Calculated properties

PdAu2Zn2 (R-3m), biaxially strained by -1.5% in the (0001) plane
functional: MACE-MPA-0 (machine-learned potential)
lowest zone-center optical phonon frequency (negative if imaginary): 85.69 1/cm

Ag2ZnPbTe4 (I-4)
functional: LDA
lowest zone-center optical phonon frequency (negative if imaginary): 32.29 1/cm

Ga4NP2As (Cm)
functional: r2SCAN
lowest zone-center optical phonon frequency (negative if imaginary): 78.28 1/cm

GeNb3C3Sn (Pmm2)
functional: rVV10
lowest zone-center optical phonon frequency (negative if imaginary): 34.78 1/cm